orthorhombic GeS2 (germanium disulfide) (Fdd2), (100) surface, 6.4 Å thin film
functional: BEEF-vdW
IP: 5.9 eV

hexagonal pentatitanium trisilicide, Sb-on-Si substitution (Sb_Si), substituted fraction x = 1/18
functional: PBEsol
mean density of states in a window of roughly ±0.4 eV centred on EF: 0.721 states/eV per atom

orthorhombic CaNi2Pd2Ga6 (Amm2)
functional: PET-OMat-S (machine-learned potential)
Hill shear modulus: 27.79 GPa
aggregate Young's modulus Y (VRH): 76.22 GPa
maximum phonon frequency at Γ (simulation cell): 214.2 cm⁻¹
enthalpy of mixing ΔH_mix from the P-6m2 end members CaPd4Ga6 and CaNi4Ga6: -4.688 meV atom⁻¹
Poisson's ratio (Voigt–Reuss–Hill average): 0.371
polycrystalline P-wave velocity: 4.319 km/s

CuInTe2 (I-42d), Pb substituting for In, 1 in 8
functional: PBEsol
ΔE_sub: 0.7 eV